DFT results

* β-Si3N4(0001) with 6.0 NH2 and 6.0 NH per nm², band of the antisymmetric N-H stretch of NH2 bonded to Hf (3 modes per cell) at the reacting site after the step N-HfCl(NH2)2* + NH3 → N-Hf(NH2)3* + HCl (earlier: HfCl4 binds at N-H and loses Cl as HCl, then NH3 replaces the grafted group's Cl with NH2, releasing HCl (twice)), 1.5 nm² cell: r2SCAN+rVV10 (remark: such values missed their lab check in r2SCAN+rVV10; the product may have lower forms) position of the band's lowest-lying mode in the harmonic approximation 3553 cm⁻¹, ω_harm (highest mode of the band) 3574 cm⁻¹
* α-cristobalite SiO2(101) slab bearing 4.9 single silanols (≡Si-OH) per square nanometer of surface, band of the bend of OH bonded to Si (mixed with the Si-O stretch of OH bonded to Si; motion of the slab's own bonds; 5 modes per cell) at the reacting site after the step Hf-O-H* + ZrCl4 → Hf-O-ZrCl3* + HCl (earlier: HfCl4 binds at O-H and loses Cl as HCl, then H2O replaces the grafted group's Cl with OH, releasing HCl (three times)), 1.6 nm² cell: r2SCAN+rVV10 (remark: such values missed their lab check in r2SCAN+rVV10; the product may have lower forms) position of the band's lowest-lying mode in the harmonic approximation 863 cm⁻¹, ω_harm (highest mode of the band) 932 cm⁻¹, harmonic wavenumber for polarization perpendicular to the surface 911 cm⁻¹, harmonic IR band position for light polarized parallel to the surface 904 cm⁻¹
* amorphous InGaZnO4 with a surface OH density of 6.9 nm⁻², band of the rock of CH3 bonded to Sn (the lower in wavenumber of 2 such; 3 modes per cell) at the reacting site before the step O-SnMe3* + H2O → O-SnMe2(OH)* + CH4 (earlier: SnMe4 binds at O-H and loses Me as CH4), 1.2 nm² cell: r2SCAN+rVV10 (remark: such values missed their lab check in r2SCAN+rVV10; one small patch, and a learned potential made the glass) position of the band's lowest-lying mode in the harmonic approximation 697 cm⁻¹, ω_harm (highest mode of the band) 737 cm⁻¹
* hydroxylated α-Al2O3(0001) (15.3 bridging OH/nm²), band of the bend of OH bonded to two Al (the 3rd highest in wavenumber of 3 such; 2 modes per cell) at the reacting site after the step Ru(dmbd)(CO)3 → Ru(dmbd)(CO)2* + CO (dmbd = 2,3-dimethylbutadiene), 1.4 nm² cell: r2SCAN+rVV10 (remark: such values missed their lab check in r2SCAN+rVV10; the product may have lower forms; less sure, as it couples to atoms that were held) position of the band's lowest-lying mode in the harmonic approximation 768 cm⁻¹, ω_harm (highest mode of the band) 783 cm⁻¹
* adsorbate-free Ru(0001), band of the bend of CH bonded to two C and Ru (mixed with the bend of CH bonded to two C; the 3rd highest in wavenumber of 6 such; 2 modes per cell) at the reacting site before the step C5H5* + H* → CpH (earlier: CpH dissociates at a bond to H), 1.0 nm² cell: r2SCAN+rVV10 (remark: such values missed their lab check in r2SCAN+rVV10) position of the band's lowest-lying mode in the harmonic approximation 1033 cm⁻¹, ω_harm (highest mode of the band) 1056 cm⁻¹
* (2×1) reconstruction of clean Si(001), band of the bend of GeH bonded to three Si (2 modes per cell) at the reacting site after the step H2O(g) → OH* + H* (at neighbouring atoms of two dimers in one row (bare Ge and bare Ge)), 2.4 nm² cell: r2SCAN+rVV10 (remark: the product may have lower forms) position of the band's lowest-lying mode in the harmonic approximation 547 cm⁻¹, ω_harm (highest mode of the band) 563 cm⁻¹
* amorphous HfO2 with a surface OH density of 6.7 nm⁻², band of the bend of OH bonded to two Hf (mixed with the antisymmetric Hf-O stretch of O bonded to two Hf; the 4th highest in wavenumber of 6 such; 5 modes per cell) at the reacting site before the step O-H* + O-HfCl3* → (O)2HfCl2* + HCl (earlier: HfCl4 binds at O-H and loses Cl as HCl), 1.2 nm² cell: r2SCAN+rVV10 (remark: such values missed their lab check in r2SCAN+rVV10; one small patch, and a learned potential made the glass) position of the band's lowest-lying mode in the harmonic approximation 793 cm⁻¹, ω_harm (highest mode of the band) 836 cm⁻¹, harmonic wavenumber for polarization perpendicular to the surface 812 cm⁻¹
* adsorbate-free Ir(111), band of the antisymmetric deformation of CH3 bonded to O (2 modes per cell) at the reacting site before the step OMe* + H* → MeOH (earlier: MeOH dissociates at a bond to H), 1.0 nm² cell: r2SCAN+rVV10 (remark: such values missed their lab check in r2SCAN+rVV10) position of the band's lowest-lying mode in the harmonic approximation 1405 cm⁻¹, ω_harm (highest mode of the band) 1425 cm⁻¹